Computed values

Within DFT-r2SCAN, orthorhombic La2Mg3SiP6 (Pnma) is found to have an avg. Bader charge (La) of 1.68 e, an avg. Bader charge (Mg) of 1.64 e, an avg. Bader charge (Si) of 1.96 e and an avg. Bader charge (P) of -1.71 e.
Within DFT-r2SCAN, tetragonal YAgGe2 (P4/mmm) is found to have an interband part of Im ε(ω) at a photon energy of 0.5 eV of 81, an interband part of Im ε(ω) at a photon energy of 0.75 eV of 85, an interband part of Im ε(ω) at a photon energy of 1 eV of 46, an interband part of Im ε(ω) at a photon energy of 1.25 eV of 30, an interband part of Im ε(ω) at a photon energy of 1.5 eV of 23 and an interband part of Im ε(ω) at a photon energy of 2 eV of 17.
tetragonal ZrPd9Bi2 (P4/mmm) was studied in DFT-r2SCAN, where its DOS at the Fermi level (SOC included) equals 0.54 per eV per atom.
Within r2SCAN+rVV10, trigonal La3Bi2Te (P-3m1) is found to have a formation energy from the elements of -1.50 eV/atom.
Within r2SCAN shifted to the HSE06 gap + SOC, tetragonal K2PbCl2F2 (I4/mmm) is found to have a long-wavelength limit of the optical refractive index n∞ of 1.70, an optical permittivity ε_opt of 2.88, a n(589 nm) of 1.74, a static electronic birefringence of 0.109, a Δn at 589 nm of 0.118 and an Abbe coefficient of 19.
orthorhombic Ba3ZnGa4 (Pmmn) was studied in DFT-r2SCAN, where its Zn-site Vzz equals -7.42 ×10²¹ V/m², its asymmetry parameter of the electric field gradient at Zn equals 0.42, its Zn quadrupolar coupling constant CQ (absolute value) equals 21.9 MHz and its highest nuclear quadrupole resonance frequency of zinc equals 6.36 MHz.
Within DFT-r2SCAN, CaY2Si3O10 (P-1) is found to have a V/N of 12.4 A^3/atom.
Bi3AsTe6 (R3m) was studied in r2SCAN+rVV10, where its VB1–VB2 splitting equals 0.11 eV.